PBEsol run on RbLi2SbSe4 [No. 121], neutral Kr_{i} defect, 64 atoms per supercell, pure elements as reference finished: defect formation energy = 1.3 eV
r²SCAN run on ScMnRuSi2 [No. 119] finished: elastic stiffness c13 = 103.5 GPa, elastic stiffness c33 = 267.3 GPa, elastic stiffness c44 = 82.00 GPa, maximum local spin moment = 3.053 Bohr magnetons, ν_VRH = 0.284, longitudinal sound velocity v_l (polycrystalline) = 6.774 km s⁻¹
HISS run on BaThSb2 [No. 166] finished: theoretical smallest direct gap = 1.010 eV
PET-OMat-S (machine-learned potential) run on Sr2IrAuIn4 [Amm2] finished: frequency of the lowest Γ-point optical mode (negative values denote imaginary frequencies) = 58.80 cm-1
r²SCAN run on Co2AgCu(100) slab [No. 139], 8.9 Å slab finished: surface energy = 1.6 J/m2
r²SCAN run on AlSnS2 [No. 166] finished: cell parameter a = 3.474 Å, c-axis lattice parameter = 24.30 Å
PBEsol run on Mo4RuRh7Co4 [No. 42] finished: formation energy = -0.1 eV per atom
PET-OMAD-S (machine-learned potential) run on Ta2W2VC5 [No. 139] finished: elastic stiffness c44 = 103.1 GPa, ν_VRH = 0.298, longitudinal sound velocity v_l (polycrystalline) = 6.119 km s⁻¹, polycrystalline transverse sound velocity = 3.283 km s⁻¹, θ_D from the mean sound velocity = 501.4 K
HSE03 run on Ag11AuSn4 [No. 47], intermediate pair finished: electronic DOS in a window of about ±0.4 eV centered on the Fermi energy = 0.258 states/eV per atom
revPBE0 run on Ga8P7As [Fmm2], In substituting for Ga (site 4 of 4), 1 in 24 finished: theoretical largest energy gap near the Fermi level = 2.989 eV, theoretical ε(lowest unoccupied) − ε(highest occupied) = 2.989 eV
HISS run on rutile VO2 [No. 136], Y_{V} defect, 1 out of 8 finished: total spin moment m_s of the cell = 6 Bohr magnetons, maximum local spin moment = 0.899 Bohr magnetons
LDA run on HgIn4P4S(11-20) slab [No. 160], 4.2 Å slab finished: conduction band minimum below the vacuum level = 3.6 eV
r²SCAN run on NbNiCuAl [No. 216], neutral Al_{Nb} defect, 32-atom simulation cell finished: electronic DOS in a window of about ±0.4 eV centered on the Fermi energy = 0.424 states/eV per atom
PET-OMat-S (machine-learned potential) run on Fe2Te3Se [No. 6], neutral v_{Se} defect, 24 atoms per supercell, pure elements as reference finished: defect formation energy = 2.7 eV
PBEsol run on Ru4NiAl4Ge [No. 8] finished: electronic DOS in a window of about ±0.4 eV centered on the Fermi energy = 0.329 states/eV per atom, maximum phonon frequency at Γ (simulation cell) = 367.6 cm-1, ΔE_mix vs. C2/m Ru4NiGe5 and C2/m Ru4NiAl5 = -54.04 meV atom⁻¹
BLYP run on KBiSe2(11-20) slab [No. 160], 8.4 Å slab (remark: doubtful: it includes the strain energy of another functional's geometry) finished: surface energy = 0.2 J/m2
SOGGA run on Ni3B(110) slab [No. 82], 11.8 Å slab finished: vacuum work function = 5.0 eV
HSE06 run on CsZnInCl6 [No. 149] finished: theoretical smallest direct gap = 5.181 eV, directional harmonic mean hole mass ⟨1/m_h*⟩⁻¹ = 2.683 m₀
PBEsol run on BaSrSi [Pnma], (100) surface, 16.8 Å film (remark: doubtful: the gap is so narrow that the bands may be crossed or inverted) finished: theoretical band gap = 0.0 eV
r²SCAN run on HfZrCoSi2(010) slab [No. 12], 5.8 Å slab finished: surface energy = 2.6 J/m2
rVV10 run on CuAsO2 [P-1], sheet, 3 layers finished: cleavage energy E_cl = 0.4 J/m2
HSE12+SOC run on YTaN2O [Pmc21] (remark: doubtful) finished: electron effective mass m* = 1.02 m₀
r²SCAN+rVV10 run on Ag2CdSnSe4 [No. 121], Bi_{Se} defect, 1 out of 20 (remark: doubtful: the moment doesn't fit the electron count, so bands are partly filled on this k-mesh) finished: total spin moment m_s of the cell = 0.750 Bohr magnetons, maximum local spin moment = 0.240 Bohr magnetons
r²SCAN run on K2MnHgCl6(110) slab [No. 2], 10.8 Å slab (remark: not the ground state) finished: conduction band minimum below the vacuum level = 4.3 eV